Calculated properties

Crystal & System & Theory & Remark & Shift of the onset of the O K-edge absorption (relative to the same atom without the defect) [eV] & Shift of the centroid of the O K-edge absorption (relative to the same atom without the defect) [eV] \\
\hline
amorphous InGaZnO4 (cooled at 3 K/ps) & O atom (neighbours Ga at 1.90 Å (which has 4 O), Ga at 2.06 Å (5 O), In at 2.17 Å (5 O), In at 2.27 Å (5 O); 3.26 Å from the defect) at an O vacancy (charge +2; the missing O was bonded to 1 In, 1 Ga and 2 Zn; nearest metals Zn at 2.1 Å, Zn at 2.2 Å, Ga at 2.2 Å, In at 2.3 Å and Ga at 2.9 Å) & LAK with a full core hole on r2SCAN geometries & such values missed their lab check; a learned potential made the glass & 0.46 & 0.17 \\